La2Au4GaGe3 (P-4m2) was studied in DFT (r2SCAN), where its DOS at the Fermi level (SOC included) equals 0.37 per eV per atom.
LaNb2Os2 (I4/mmm) was studied in DFT (r2SCAN), where its DOS at the Fermi level (SOC included) equals 0.62 per eV per atom and its SOC-corrected cohesive energy equals 6.70 eV/atom.
PtIn2Bi2Se2 (C2/m) was studied in r²SCAN+rVV10, where its DOS at the Fermi level (SOC included) equals 0.42 per eV per atom.
Within r²SCAN+rVV10, Ta2PtSe7 (C2/m) is found to have a DOS at the Fermi level (SOC included) of 0.11 per eV per atom.